Simulation summary

Q: What does DFT-PBEsol give for diffusion of the pair of substitutional Ag and a vacancy on Ru sites along the Σ5 (310)[001] symmetric tilt grain boundary in CsCl-type RuAl (remark: not checked against measurements)?
A: The energy change on moving the defect from bulk RuAl to the boundary (negative if energetically favourable) is -1.43 eV.